DFT (PBEsol) gives Gd2S3-type Y2O3 (Pnma) (+0.8% biaxial strain in the (001) plane) an electron effective mass of 0.66 m_e.

DFT (r2SCAN) gives CuFSSr (P4/nmm, No. 129) an electron effective mass of 0.35 m_e.

DFT (r2SCAN) predicts that Cd3MgS2Te2 (Pmm2, No. 25) (biaxially strained by +1.6% in the (100) plane) has an electron effective mass of 0.14 m_e.

HSE06+D3 predicts that tetragonal CHN (I4mm) (at 1 GPa) has an electron effective mass of 0.93 m_e.

DFT (r2SCAN) gives AgCdCsS2 (I-4m2, No. 119) an electron effective mass of 0.26 m_e.

DFT (PBEsol) gives Mg2S4Si (P-3m1, No. 164) (+1% uniaxial deformation along [11-20]) an electron effective mass of 0.32 m_e.

hybrid DFT (HSE06) predicts that LiScSeTe (R3m, No. 160) has an electron effective mass of 1.58 m_e.

hybrid DFT (HSE06) gives FNb2O7Sb (Cmmm, No. 65) (under biaxial strain of +3% in the (001) plane, other dimensions fixed) an electron effective mass of 0.30 m_e.

r2SCAN+D3(BJ) predicts that C5H4F2OS2 (C2/c, No. 15) (remark: doubtful) has an electron effective mass of 2.20 m_e.

mBJ gives vacancy-ordered double perovskite Cs2I6Pt an electron effective mass of 0.54 m_e.

DFT (r2SCAN) gives Al6AsP4Sb (C222, No. 21) (remark: doubtful) an electron effective mass of 0.32 m_e.

HSE06+D3 predicts that C5H12O4 (I-4, No. 82) has an electron effective mass of 0.81 m_e.

DFT (LDA) gives CuS2Y (P-4m2, No. 115) an electron effective mass of 0.29 m_e.

DFT (PBEsol) predicts that Sr2TeSe2 (I4/mmm) (at 1 GPa) has an electron effective mass of 0.30 m_e.

DFT (PBEsol) gives O8Sn3Ti (Immm, No. 71) (biaxially strained by -1% in the (001) plane) (remark: doubtful) an electron effective mass of 1.06 m_e.

hybrid DFT (HSE06) predicts that Al4As8Ga3In (C2, No. 5) (at 4.5 GPa) has an electron effective mass of 0.21 m_e.

HSE06+D3 predicts that AlGa3Se3Te (P3m1, No. 156) (at 2 GPa) has an electron effective mass of 0.41 m_e.

DFT (r2SCAN) gives MoO8V2 (Cmm2, No. 35) an electron effective mass of 1.01 m_e.

DFT (PBEsol) predicts that Ge2S7Sc2 (C2/m, No. 12) has an electron effective mass of 0.25 m_e.

EV93 gives LiLuNiSn (F-43m) an electron effective mass of 0.70 m_e.

DFT (r2SCAN) predicts that In2MgO4 (Cmce, No. 64) has an electron effective mass of 0.22 m_e.

HSE12 predicts that C9H3F2NO2S (C2/c, No. 15) has an electron effective mass of 5.15 m_e.

DFT (r2SCAN) predicts that B4InN5 (Imm2, No. 44) has an electron effective mass of 0.51 m_e.

DFT (PBEsol) gives Ba3SrGe2O6 (P-3m1) (+2% biaxial strain in the (10-10) plane) (remark: doubtful) an electron effective mass of 0.97 m_e.

r2SCAN+rVV10 predicts that Ca2MnSbO6 (C2/m) (+3.6% shear strain between [001] and [010]) (remark: not the ground state) has an electron effective mass of 1.19 m_e.

hybrid DFT (HSE06) predicts that Pb5SrTe6 (C2/m, No. 12) (under biaxial strain of +3% in the (001) plane, other dimensions fixed) has an electron effective mass of 0.20 m_e.

DFT (PBEsol) predicts that CdNa2Sb2Sr (P-4m2, No. 115) has an electron effective mass of 0.06 m_e.

WC predicts that Hg3I3P (Pm, No. 6) has an electron effective mass of 0.11 m_e.

DFT (PBEsol) gives chalcopyrite AlCuS2 (+2.25% [100]/[001] shear strain) an electron effective mass of 0.20 m_e. In the lab, unstrained AlCuS2 (I-42d) shows an electron mass of 0.12 m_e (single crystal, exciton reflectivity analysis).

WC gives CdLiPS4 (I-4, No. 82) an electron effective mass of 0.41 m_e.

DFT (r2SCAN) gives anti-Ruddlesden–Popper Bi2Ca4O (+1.2% [001]/[100] shear strain) an electron effective mass of 0.24 m_e.

HSE03 gives CClN (Imm2, No. 44) (remark: doubtful) an electron effective mass of 0.80 m_e.